Ge on the In site in AlInLi2Se4 [I-42m, No. 121] (1-in-4 replacement) was studied in HSE06 (remark: doubtful), where its net spin moment of the cell equals 0.500 μB and its largest spin moment on one atom equals 0.095 μB.
The (010) surface plane of RuMoGe4 [P2_1/m, No. 11] (3.5 Å thin film) was studied in PBEsol, where its work function equals 4.64 eV.
Within PBEsol, a neutral Sb vacancy (site 2 of 2) in La8Sb5Te [I-4] (28-atom cell) is found to have a density of states within about 0.4 eV of the Fermi level of 1.003 states/eV per atom.
Zr on the vanadium site (site 2 of 3) in V5Ba5O14 [P-3m1, No. 164] (1-in-5 replacement) was studied in r²SCAN+rVV10 (remark: doubtful), where its substitution energy equals -1.48 eV.
Si substituting for Ga in Zr2Pt2GaAl [P-6m2] (1 in 6) was studied in PBEsol, where its density of states within about 0.4 eV of the Fermi level equals 0.612 states/eV per atom.
Within HISS, La on the Sc site in Ni3IrSc2 [R-3m, No. 166] (1-in-8 replacement) is found to have a density of states within about 0.4 eV of the Fermi level of 0.527 states/eV per atom.
Within r2SCAN, Ta on the Nb site (site 3 of 5) in SnVNb14 [P4/mmm, No. 123] (1-in-28 replacement) is found to have a density of states within about 0.4 eV of the Fermi level of 1.106 states/eV per atom.
A neutral Hf-on-Ir antisite in Ca2HfIr3 [P63/mmc] (36-atom cell) was studied in TM, where its density of states within about 0.4 eV of the Fermi level equals 0.625 states/eV per atom.
Within PBEsol, Se on the As site (site 1 of 2) in In8N3As5 [I-4m2, No. 119] (1-in-10 replacement) is found to have a substitution energy of -0.99 eV.
Within PBEsol+DMFT, Ga2Fe3Re3 [Pmmm, No. 47] is found to have a largest lasting moment of a d shell in the paramagnet of 2.221 μB and a largest instantaneous moment of a d shell of 2.552 μB.
The (010) surface plane of In2TeMoO8 [Cmmm, No. 65] (10.4 Å thin film) was studied in HISS, where its calculated smallest direct gap equals 1.221 eV.
Within PBEsol, Mn on the Hf site in AlB2-type hafnium diboride [P6/mmm, No. 191] (1-in-8 replacement) is found to have a density of states within about 0.4 eV of the Fermi level of 0.149 states/eV per atom, a net spin moment of the cell of 3.201 μB and a largest spin moment on one atom of 2.956 μB.